DFT results

We ran DFT-r2SCAN on a thin film exposing the (100) face of intermetallic Ta4Mo (~11 Å thick ({210} of the parent cubic lattice)) and found that its work function Φ is 4.01 eV. We ran rVV10 on the Sb_Se defect (next to 3 Mo) in NbMo3S4Se4 in No. 25 (1 of 8 replaced) and found that its DOS near EF (about ±0.4 eV) is 0.538 states/eV per atom. When the (11-20) facet of TiVN (titanium vanadium nitride) in No. 156 (8.7 Å slab) is calculated with DFT-r2SCAN, the DOS near EF (about ±0.2 eV) is 0.535 states/eV per atom, the spin polarization near EF is 12.24 % and the maximum spin magnetic moment on a single atom is 1.410 Bohr magnetons. When Pt substituting for Ni (next to 12 Ni) in Ni7Zn in Fm-3m (1 in 28) is calculated with DFT-PBEsol (remark: doubtful), the total magnetic moment per cell is 13.09 Bohr magnetons.